formula & symmetry & system & theory & remark & result \\
\hline
copper trifluoride (CuF₃) & P6₃22, No. 182 & -3% biaxial strain in the (10-10) plane, other dimensions held & DFT-PBEsol & - & lowest zone-center optical phonon frequency (negative if imaginary) 164.9 cm-1 \\
Sr₂Ru₄SiGe₃ & Amm2, No. 38 & - & DFT-r2SCAN & - & Si–neighbour distance averaged over the 4 closest atoms 2.344 angstrom \\
Li₉BiSb₂ & Immm, No. 71 & - & DFT-PBEsol & - & Bi–neighbour distance averaged over the 8 closest atoms 2.862 angstrom \\
PbTi₂SnO₆ & Amm2, No. 38 & +1.2% biaxial strain in the (001) plane & DFT-PBEsol & doubtful & static k value 48.3 \\
LaY₂Rh₃C₆ & C2, No. 5 & - & DFT-r2SCAN & - & volume per atom 13.9 A^3/atom \\
LaGa4 & I4/mmm & - & DFT-r2SCAN & - & ΔH_f -0.56 eV atom⁻¹ \\
Ag₈CuNi & Cmmm, No. 65 & - & MACE-MPA-0 (machine-learned potential) & - & volume per atom 16.7 A^3/atom \\
InAlTe₃ & P2₁/m, No. 11 & - & DFT-r2SCAN & doubtful & direction-averaged hole mass m_h (harmonic mean) 0.605 m_0 \\
SrCaMo₂O₈ & I4̄, No. 82 & - & PBEsol+U & doubtful & effective mass of electrons 2.87 m_0 \\
Ti₅TaAu₂ & P4̄m2, No. 115 & - & DFT-r2SCAN & - & ΔH_f -0.36 eV atom⁻¹ \\
PtNi3O6 & R3 & - & r2SCAN+rVV10 & - & volume per atom 9.6 A^3/atom \\
Hf₃Sn & Pm3̄m, No. 221 & - & DFT-PBEsol & - & mean magnitude of the group velocity on the Fermi surface 3.107 10⁵ m/s \\
Nb₂Al & I4/mmm, No. 139 & - & HSEsol+SOC & - & lowest zone-center optical phonon frequency (negative if imaginary) 167.4 cm-1 \\
TaNb3Cr8 & P-4m2 & - & r2SCAN+rVV10 & doubtful: it includes the strain energy of another functional's geometry & ΔE_mix vs. Fd3̄m TaCr₂ and Fd3̄m NbCr₂ 0.077 meV atom⁻¹ \\
AgInSSe & I2₁2₁2₁, No. 24 & - & DFT-PBEsol & doubtful: the gap is so narrow that the bands may be crossed or inverted & computed E_g 0.07 eV \\
CoPtGe & F4̄3m, No. 216 & on the lattice of RhPtGe & SCAN & - & computed E_g 0.00 eV \\